[PET-MAD-S 1.6 (machine-learned potential)] Al5Pt (I4/mcm): Hill-averaged shear modulus G_H = 61.22 GPa, Young's modulus (Voigt–Reuss–Hill average) = 156.3 GPa, stiffness matrix element C11 = 206.5 GPa, stiffness matrix element C12 = 61.59 GPa, stiffness matrix element C13 = 70.81 GPa, stiffness matrix element C33 = 232.8 GPa